Simulation summary

moly disilicide in I4/mmm, no. 139, V_Mo center by PBEsol (remark: the same calculation in r2SCAN missed its lab check on diffusion in compounds; a lower path may exist; uses lower magnetic states in which it wasn't relaxed; may not be converged with the cell's size) -> basal-plane diffusion activation energy Q, E_f + Em, stoichiometric composition at 300 °C 7.95 eV, Q∥c (formation plus migration), stoichiometric crystal at 300 °C 9.65 eV